crystal	system	method	remark	breaking Ru-C bond distance at the TS [Å]	ν_imag of the transition state (magnitude, slab frozen) [cm⁻¹]	net QTAIM charge on the adsorbate in the transition state [e]	ZPE correction to the forward barrier [eV]
reaction Ru(tmm)* → Ru* + tmm* on Ru(10-15)	tmm: trimethylenemethane	rev-vdW-DF2	the saddle is mainly another motion than the bond's breaking	2.81	107	-0.48	-0.01
elementary step RuCl(CO)* → RuCl* + CO* over the Al termination of RuAl(100) in the presence of preadsorbed carbon (5.6 atoms/nm²)	periodic surface cell of 1.07 square nanometres	rev-vdW-DF2	the barrier may be too high, as the path starts above the reactants' lowest state; the surface itself rearranges; the layer rearranges into a higher form than its reference, and a lower one may exist; the barrier may be too low, as DFT didn't follow the whole path	2.69	106	-2.66	-0.04
reaction Ru(chd)(CO)2* → Ru(chd)(CO)* + CO* on Ru/Si-terminated CsCl-type RuSi(110)	chd: 1,3-cyclohexadiene	rev-vdW-DF2	-	2.34	69	-0.39	0.01